Calculated properties

We ran PBEsol on Pb2BiNbO6 (space group P4/mmm) and found that its density is 8.995 g/cm³, its mean distance to the nearest neighbour is 2.222 Å, its lattice constant a is 4.222 Å, its lattice constant c is 8.413 Å and its mean distance from the Pb site to its 12 nearest neighbours is 2.983 Å.
We ran r²SCAN on AgInSn2 (space group P-6m2) and found that its density is 7.344 g/cm³, its mean distance to the nearest neighbour is 2.885 Å, its lattice constant a is 4.515 Å, its lattice constant c is 11.79 Å and its mean distance from the Ag site to its 8 nearest neighbours is 2.889 Å.
We ran PBEsol on ordered SnS0.5Se0.5 (space group R-3m) and found that its density is 5.798 g/cm³, its mean distance to the nearest neighbour is 2.902 Å, its lattice constant a is 4.137 Å, its lattice constant c is 20.20 Å and its mean distance from the Sn site to its 6 nearest neighbours is 2.923 Å.
When ordered Cs0.5K0.5F (space group R-3m) is calculated with PBE, the density is 3.628 g/cm³, the mean distance to the nearest neighbour is 2.836 Å, the lattice constant a is 4.067 Å, the lattice constant c is 20.13 Å and the mean distance from the K site to its 6 nearest neighbours is 2.782 Å.
When Hg5SeTe4 (space group I-4) is calculated with PBEsol, the density is 7.915 g/cm³, the mean distance to the nearest neighbour is 2.747 Å, the lattice constant a is 10.18 Å, the lattice constant c is 6.445 Å and the mean distance from the Hg site to its 4 nearest neighbours is 2.790 Å.
We ran PBEsol on ordered YCo4Ga0.5Al0.5 (space group Cmmm) and found that its density is 7.544 g/cm³, its mean distance to the nearest neighbour is 2.444 Å, its lattice constant a is 4.819 Å, its lattice constant b is 8.617 Å, its lattice constant c is 7.909 Å and its mean distance from the Co site to its first shell of neighbours is 2.420 Å.
When NbAs (space group P-6m2) is calculated with PBEsol, the density is 8.111 g/cm³, the mean distance to the nearest neighbour is 2.611 Å, the lattice constant a is 3.384 Å, the lattice constant c is 3.464 Å and the mean distance from the As site to its 6 nearest neighbours is 2.611 Å. Experimentally, NbAs (tetragonal, I41md) has a density of 7.93 g/cm³.
When MgMnSe2 (space group P-4m2) is calculated with PBE, the density is 3.821 g/cm³, the mean distance to the nearest neighbour is 2.543 Å, the lattice constant a is 4.176 Å, the lattice constant c is 5.909 Å and the mean distance from the Se site to its 4 nearest neighbours is 2.558 Å.
When Zr2CO (space group P4/mmm) is calculated with PBE, the density is 6.958 g/cm³ and the mean distance to the nearest neighbour is 2.318 Å.
We ran PBEsol on ZrSiGe2 (space group Pmm2) and found that its density is 5.621 g/cm³, its mean distance to the nearest neighbour is 2.557 Å, its lattice constant a is 2.984 Å, its lattice constant b is 3.052 Å, its lattice constant c is 8.582 Å and its mean distance from the Zr site to its 4 nearest neighbours is 2.716 Å.
We ran PBEsol on AuCuGa4 (space group Pmn21) and found that its density is 9.133 g/cm³, its mean distance to the nearest neighbour is 2.578 Å, its lattice constant a is 3.948 Å, its lattice constant b is 6.480 Å and its lattice constant c is 7.667 Å.
When rutile GeO2 (space group P42/mnm) is calculated with PBE, the density is 5.937 g/cm³, the mean distance to the nearest neighbour is 1.901 Å, the lattice constant a is 4.486 Å, the lattice constant c is 2.908 Å and the shortest distance from Ge to another atom is 1.901 Å. In the lab, it shows a density of 6.2777 g/cm³ (rutile, 298 K, X-ray density) and a = 4.396, c = 2.863 Å (tetragonal).